Calculated properties

Q: What does r2SCAN meta-GGA give for a neutral O vacancy in NbVO₅ [P4/nmm]?
A: The ΔM_tot per vacancy is 0.00 μB.

Q: What does r2SCAN+rVV10 give for a neutral Cu vacancy in Cu₂ScTe₃ [C2/m]?
A: The ΔM_tot per vacancy is 0.00 μB.

Task: estimate the r2SCAN meta-GGA result for a neutral O vacancy in strontium molybdate(IV) (SrMoO₃) [Imma].
Answer: ΔM_tot per vacancy 0.60 μB

Q: What does r2SCAN meta-GGA give for a neutral O vacancy in CaNi7O12 [Im-3]?
A: The ΔM_tot per vacancy is 1.99 μB.

Q: What does r2SCAN meta-GGA give for a neutral Al vacancy in Zr₃Al₂N [P4₁32]?
A: The ΔM_tot per vacancy is -0.28 μB.

Task: estimate the r2SCAN meta-GGA result for a neutral Mo vacancy in orthorhombic lutetium molybdate.
Answer: ΔM_tot per vacancy 2 μB

Q: What does r2SCAN meta-GGA give for a neutral O vacancy in kotoite-type nickel orthoborate?
A: The ΔM_tot per vacancy is 0.00 μB.

Q: What does r2SCAN meta-GGA give for a neutral O vacancy in gadolinium oxytelluride (Gd₂O₂Te) [I4/mmm]?
A: The ΔM_tot per vacancy is 0.00 μB.

Task: estimate the r2SCAN meta-GGA result for a neutral Ag vacancy in Ag₂MgGeTe₄ [I4̄2m].
Answer: ΔM_tot per vacancy 0.00 μB

Task: estimate the r2SCAN meta-GGA result for a neutral Sc vacancy in Sc₂AgGe₂ [P4/mbm].
Answer: ΔM_tot per vacancy 0.00 μB

Q: What does r2SCAN meta-GGA give for a neutral In vacancy in Sr₁₁Ag₄In₉ [Cmmm]?
A: The ΔM_tot per vacancy is 0.00 μB.

Q: What does r2SCAN meta-GGA give for a neutral S vacancy in In₃AsS₂ [Immm]?
A: The ΔM_tot per vacancy is 0.00 μB.

Q: What does r2SCAN+rVV10 give for a neutral Cu vacancy in AgCuCdSiTe₄ [I4̄]?
A: The ΔM_tot per vacancy is 0.00 μB.

Task: estimate the r2SCAN+rVV10 result for a neutral Bi vacancy in BiRhTe [P2₁3].
Answer: ΔM_tot per vacancy 0.00 μB

Q: What does r2SCAN+rVV10 give for a neutral Te vacancy in Sc2GeTe4 [C2/m]?
A: The ΔM_tot per vacancy is 0.00 μB.

Q: What does r2SCAN+rVV10 give for a neutral Ag vacancy in Na₂AgSc₃Se₆ [P3̄1m]?
A: The ΔM_tot per vacancy is 0.00 μB.